Computed values

[HSE06-D3(BJ)//r²SCAN+rVV10] hydroxylated α-cristobalite SiO2(101) with 4.9 single silanols per nm², reaction O-Fe(iPr-amd)* + H2S → O-Fe(SH)* + HiPr-amd (co-reactant's ligand exchange; following O-H* + Fe(iPr-amd)2 → O-Fe(iPr-amd)* + HiPr-amd; the grafted Fe is bonded to one O and one OH of the surface; iPr-amd = N,N'-diisopropylacetamidinato), 1.63 nm² surface cell (remark: not checked against measurements): adsorption energy before reaction (negative if bound) = -0.63 eV, reaction energy (from the separated reactants to the separated products) = 0.29 eV, reaction energy (from the separated reactants to the separated products, at the best site found) = 0.15 eV, reaction energy (from the separated reactants to the adsorbed products, before desorption) = -1.63 eV, desorption energy of the gaseous product = 1.91 eV
[RPBE//r²SCAN+rVV10] H-terminated Ge(110) (one H per surface Ge atom), etch step (*Ge)(*GeH)GeF2 + HCl(g) → (*GeH)GeClF2 + *GeH (HCl breaking the Ge-Ge back bond; once the site has reacted with 1 HF), 1.36 nm² surface cell (remark: not checked against measurements): adsorption energy before reaction (negative if bound) = 0.01 eV, reaction energy (from the separated reactants to the product) = -0.57 eV